First-principles data

compound; space group; case; theory; remark; result
gallium(III) nitride; -; interstitial Ti (Ti_{i}), charge +1, spin 3/2, about C3v symmetry, nucleus: N with 4 Ga at 1.92 to 2.05 Å and 1 Ti at 2.18 Å, 2.18 Å from the atom with the most spin, mean of 3 alike; DD-PBE0 on HSE06 geometries; the ground state is unsure; "isotropic part of the nitrogen-14 hyperfine tensor 2.52 MHz; b(¹⁴N) in A∥ = a + 2b -0.91 MHz; ¹⁴N quadrupole coupling constant e²qQ/h 0.22 MHz; Voronoi spin population of the atom 0.131 electrons"
β-silicon nitride; P6_3/m, hexagonal; C–P complex (CSi–PSi), charge 0, spin 1/2, about C1 symmetry, nucleus: N with 1 P at 1.54 Å and 1 Si at 1.66 Å, 2.51 Å from the atom with the most spin; PBEsol on HSE06 geometries; -; "isotropic part of the nitrogen-14 hyperfine tensor 14.2 MHz; b(¹⁴N) in A∥ = a + 2b 1.15 MHz; ¹⁴N quadrupole coupling constant e²qQ/h 1.95 MHz; Voronoi spin population of the atom 0.029 electrons"
aluminum nitride; -; vacancy–H complex (V_{Al}–H_{i}), charge +1, spin 3/2, about Cs symmetry, nucleus: N with 3 Al at 1.88 to 1.90 Å, with the most spin, mean of 3 alike; r2SCAN on HSE06 geometries; "a state with opposed spins is lower; the ground state is unsure; in a test radical the isotropic part was over 25% off the all-electron value"; "isotropic part of the nitrogen-14 hyperfine tensor 16.0 MHz; b(¹⁴N) in A∥ = a + 2b 12.3 MHz"